Computed values

Ir₂VO₇ in P2₁/c by r2SCAN+rVV10 (remark: the magnetic order is undecided) => largest atomic moment 0.19 μB, magnetisation 0.00 T, size of the spin polarisation at Fermi level 0.00 %, lead of parallel spins over the best other order -2 meV per magnetic atom
Cu₃NiAl₄Se₈ in P-4 by r²SCAN => largest atomic moment 0.86 μB, magnetisation 0.00 T, lead of parallel spins over the best other order -1 meV per magnetic atom
Mn₂WO₇ in Cc by r2SCAN+U+rVV10 => largest atomic moment 2.47 μB, magnetisation 0.00 T, lead of parallel spins over the best other order -3 meV per magnetic atom
Ba2Sr6Ti5Re3O24 in C2/m by r2SCAN+U => largest atomic moment 1.17 μB, magnetisation 0.00 T, lead of parallel spins over the best other order -149 meV per magnetic atom
Co₄Ni in P2₁/m by r²SCAN => largest atomic moment 1.93 μB, magnetisation 1.71 T, size of the spin polarisation at Fermi level 65 %, lead of parallel spins over the best other order 113 meV per magnetic atom; vs observed: Ni0.2Co0.8 (alloy, hcp, P63/mmc): saturation magnetisation = 1.635 T
ZnMo2O6 in P321 by r²SCAN => largest atomic moment 0.57 μB, magnetisation 0.24 T, size of the spin polarisation at Fermi level 94 %, lead of parallel spins over the best other order 20 meV per magnetic atom
ruthenium trioxide in R-3c by r²SCAN (remark: the magnetic order is undecided) => largest atomic moment 0.58 μB, magnetisation 0.00 T, size of the spin polarisation at Fermi level 0.00 %, lead of parallel spins over the best other order -1 meV per magnetic atom
FeAg in P4/mmm by r²SCAN => largest atomic moment 3.17 μB, magnetisation 1.19 T, size of the spin polarisation at Fermi level 52 %, lead of parallel spins over the best other order 47 meV per magnetic atom